Simulation summary

Task: estimate the RPBE//r²SCAN+rVV10 result for the etch step (*O)3Si(OH) + HF(g) + H2O(g) → (*O)3SiF + H2O(g) + H2O(g) (HF replacing OH, with H2O as the proton's relay) on amorphous SiO2 surface bearing 4.1 OH per square nanometre (initial d(Si–O) = 1.59, 1.61, 1.64, 1.65 Å at one Si site, 1.45 nm² supercell) (remark: not checked against measurements; one patch of a glass that a learned potential made; one site of one small amorphous model; the surface is metastable, as it has a lower form).
Answer: co-adsorption energy of both molecules before reaction (negative if bound) -0.77 eV, reaction energy (from the separated reactants to the separated products) -0.33 eV, reaction energy (from the separated reactants to the adsorbed products, before desorption) 0.01 eV and desorption energy of both gaseous products -0.34 eV

Task: estimate the optB86b-vdW on r²SCAN geometries result for vacancy-mediated migration of aluminum in tantalum carbide [Fm-3m] (substitutional on the Ta site, paired with V_Ta) (remark: the same calculation in r2SCAN missed its lab check).
Answer: activation energy of diffusion at a fixed vacancy concentration 5.15 eV

Q: What does HSE06 on r²SCAN geometries (VASP) give for Sb_As at the (111) extrinsic stacking fault in gallium arsenide [F-43m] (charge state 0, relative to its bulk site) (remark: not checked against measurements)?
A: The site energy (1.2 Å from the fault's middle towards the cation face, in cubic stacking) is -0.008 eV and the site energy (2.0 Å from the fault's middle towards the anion face, in hexagonal stacking) is -0.015 eV.

Q: What does PBEsol + transition-state theory with r²SCAN vibrations give for a lutetium vacancy (VLu) in LuAl2 [Fd-3m] (remark: the same calculation in r2SCAN missed its lab check on diffusion in compounds)?
A: The log10 of the defect's own diffusion coefficient in cm²/s at 300 °C is -10.3.

Task: estimate the r2SCAN meta-GGA result for a Zn atom (bonded to 4 O; 2.76 Å from the defect) at an O vacancy (charge 0; the missing O was bonded to 1 In, 1 Ga and 2 Zn; nearest metals Ga at 1.5 Å, In at 2.0 Å, Zn at 2.1 Å, Zn at 2.8 Å and Zn at 2.9 Å) in amorphous indium gallium zinc oxide with an atomic ratio of In:Ga:Zn = 5:1:6 (remark: not checked against measurements; a learned potential made the glass; with the core hole its sign may differ).
Answer: initial-state Zn 1s binding-energy shift (relative to its element's mean in the defect-free film) 0.10 eV and initial-state Zn 1s binding-energy shift (relative to the same atom without the defect) 0.06 eV

Task: estimate the HSE06 hybrid DFT result for a pair made of a native oxygen interstitial and aluminum replacing gallium (O_{i}–Al_{Ga}) in IGZO [P2/m] (ordered cations, ground-state configuration in each charge state) (remark: the supercell may bias an open shell's anisotropy; not checked against measurements).
Answer: transition level above the valence band top at a hydrostatic volume change of -1.5% (+1/0) 0.735 eV, transition level above the valence band top at a hydrostatic volume change of +1.5% (+1/0) 0.865 eV, transition level above the valence band top at -2% biaxial strain in the (001) plane (+1/0) 1.034 eV, transition level above the valence band top at +2% biaxial strain in the (001) plane (+1/0) 0.595 eV, transition level above the valence band top at -1% strain under uniaxial stress along [100] (+1/0) 0.837 eV and transition level above the valence band top at +1% strain under uniaxial stress along [100] (+1/0) 0.763 eV

Q: What does r²SCAN+rVV10 give for SiH4 adsorbed on GaN(0001), with H on three in four of the top Ga atoms (molecular adsorption, coverage 0.95 nm⁻²) (remark: the slab has an unscreened polarization field)?
A: The net Bader charge on the adsorbate is 0.07 e and the vacuum level shift on adsorption is -0.66 eV.

Q: What does PBE0-D3(BJ)//ωB97X-D3(BJ) give for the gas-phase conversion of SiCl(CH3)3 to Si(CH3)3(OCH3) via protonolysis by CH3OH with release of HCl?
A: The reaction enthalpy at 298 K is 11.9 kJ/mol.

Task: estimate the GGA-PBEsol result for the helium interstitial (He_{i}) in hcp cobalt (most stable configuration on the diffusion path).
Answer: local moment on the solute 0.0 μB and change in the total moment from the defect -0.5 μB

Task: estimate the rev-vdW-DF2 result for Cl on Sb's site in free-standing monolayer antimonene (buckled honeycomb) (remark: the same atoms are lower as another defect; such values missed their lab check).
Answer: transition level above valence band (0/-1) 1.26 eV, transition level below conduction band (0/-1) -0.04 eV and transition level relative to the vacuum level (0/-1) -3.70 eV

Q: What does HSE06 hybrid DFT give for interstitial H in amorphous In-Zn oxide (In:Zn = 1:3) (153-atom sample no. 5) (remark: a learned potential made the glass; the activation energy is too high, to judge by measurements; the highest saddle's energy is only estimated)?
A: The long-range migration barrier from the deepest site (charge +1) is 1.45 eV.

Task: estimate the rev-vdW-DF2 result for the elementary step CH3C(CH3)NH* → CH3C(CH3)N* + H* on Si-terminated MoSi2(10-11) (hexagonal phase) (remark: not checked against measurements).
Answer: reaction energy (each species adsorbed separately) -0.15 eV

Q: What does LAK on r²SCAN geometries give for an O atom (bonded to 4 Zn; 3.54 Å from the defect) at an O vacancy (charge +2; the missing O was bonded to 1 Ga and 2 Zn; nearest metals Ga at 1.8 Å, Zn at 2.1 Å, Zn at 2.2 Å, Ga at 3.2 Å and Zn at 3.5 Å) in non-crystalline Ga-Zn oxide of metal composition Ga:Zn = 1:1 (remark: such values missed their lab check; a learned potential made the glass)?
A: The quadrupole coupling C_Q of ¹⁷O is -2.07 MHz.

Task: estimate the r²SCAN+rVV10 result for SiPh(OMe)3 adsorbed on bare α-MoO3(010) (molecular adsorption, coverage 0.77 nm⁻²).
Answer: net Bader charge on the adsorbate 0.06 e and vacuum level shift on adsorption -0.13 eV

Task: estimate the B2GP-PLYP-D3(BJ)//ωB97X-D3(BJ) result for the gas-phase electron-impact dissociative ionization RuOI2 + e⁻ → O⁺ + RuI2 + 2e⁻ (remark: not checked against measurements; a ground state's spin is unsure).
Answer: thermochemical threshold energy at 0 K 18.68 eV

Q: What does r²SCAN ΔSCF give for a pair made of a native oxygen interstitial and a native oxygen interstitial (O_{i}–O_{i}) in HZO [Pc] (polar orthorhombic phase, Hf and Zr in alternate (001) planes, charge 0, on the O site with 2 Zr at 2.04 to 2.16 Å and 1 Hf at 2.13 Å, atom: Zr with 8 O at 2.03 to 2.31 Å, 2.1 Å from the defect) (remark: such values missed their lab check, which had only other elements)?
A: The core-level Zr 3d binding-energy shift (relative to the perfect crystal) is -0.13 eV, the initial-state part of the Zr 3d shift (relative to the perfect crystal) is -0.13 eV and the final-state (screening) part of the Zr 3d shift (relative to the perfect crystal) is 0.00 eV.

Q: What does scalar-relativistic r²SCAN give for an isolated pair of neutral Cr and Pd atoms (lowest electronic state found, the interaction energy over the bare nuclei's repulsion) (remark: not checked against measurements)?
A: The screening function (0.6 Å apart) is 0.0378, the screening function (0.7 Å apart) is 0.0242, the screening function (0.8 Å apart) is 0.0158, the screening function (0.9 Å apart) is 0.0106, the screening function (1 Å apart) is 0.00720 and the screening function (1.1 Å apart) is 0.00490.

Q: What does HSE06 on r²SCAN+rVV10 geometries give for HfO2:Ca (Pca2₁, 3.12% cation-site substitution, 1.56% of O sites vacant for charge balance) (-2% biaxially strained (001) film, disorder represented by a single Hf31CaO63 SQS, concerted polarization flip via Pbcm as the oxygens pass between cations from one side of their plane to the other) (remark: not checked against measurements)?
A: The switching barrier is 166.1 meV per formula unit.

Task: estimate the transition-state theory on PBE0-D3(BJ) result for the gas-phase reaction Ge(vinyl)4 → GeH(vinyl)3 + C2H2 (remark: not checked against measurements; a lower saddle may have been missed).
Answer: log10 of the high-pressure rate constant in s⁻¹ (200 °C) -25.7, log10 of the high-pressure rate constant in s⁻¹ (300 °C) -18.8 and log10 of the high-pressure rate constant in s⁻¹ (400 °C) -14.0

Q: What does r²SCAN+rVV10 give for the reaction N-H* + Ru(EtCp)2 → N-Ru(EtCp)* + EtCpH (first ligand exchange) on β-Si3N4(0001) with mixed NH2 (6.0 per nm²) and NH (6.0 per nm²) termination (periodic surface cell, 1.50 nm²)?
A: The zero-point correction to the activation barrier (from the adsorbed state) is -0.15 eV, the zero-point correction to the transition-state energy (relative to the separated reactants) is -0.14 eV, the zero-point correction to the adsorption energy before reaction is 0.01 eV and the zero-point correction to the reaction energy (from the separated reactants to the separated products) is -0.04 eV.

Q: What does scalar-relativistic PBE0 give for an isolated pair of neutral Na and K atoms (lowest electronic state found, relative to the separate atoms) (remark: not checked against measurements)?
A: The interaction energy (0.9 Å apart) is 84.98 eV, the interaction energy (1 Å apart) is 60.56 eV, the interaction energy (1.1 Å apart) is 43.24 eV, the interaction energy (1.2 Å apart) is 30.39 eV, the interaction energy (1.3 Å apart) is 21.07 eV and the interaction energy (1.4 Å apart) is 14.52 eV.

Q: What does r²SCAN+rVV10//rev-vdW-DF2 give for an adlayer of IrCp on Al/Ir-terminated IrAl(110) (cell cross-section 1.79 nm^2) (remark: not checked against measurements)?
A: The mean formation energy per adsorbate (3.9 per nm², against Ir(s), CH4(g) and H2(g)) is 6.26 eV, the mean formation energy per adsorbate (4.5 per nm², against Ir(s), CH4(g) and H2(g)) is 6.58 eV, the mean formation energy per adsorbate (5.0 per nm², against Ir(s), CH4(g) and H2(g)) is 6.91 eV and the mean formation energy per adsorbate (5.6 per nm², against Ir(s), CH4(g) and H2(g)) is 7.18 eV.

Q: What does B2GP-PLYP-D3(BJ)//ωB97X-D3(BJ) give for gaseous V(OH)3⁻ (quartet, anion of: trihydroxovanadium) (remark: the doublet is spin-contaminated, so the true gap may differ much)?
A: The electronic energy of the doublet relative to the quartet is 0.47 eV.

Task: estimate the PBEsol on HSE06 geometries result for a pair made of an oxygen vacancy and silicon replacing hafnium (VO–SiHf) in monoclinic hafnium oxide [P21/c] (defect charge -1, S = 1/2, O position (3 × Hf, d_avg = 2.08 Å), ~C1 point symmetry).
Answer: net spin on all the Hf atoms 0.24 electrons, net spin on all the O atoms 0.28 electrons and net spin on all the Si atoms 0.48 electrons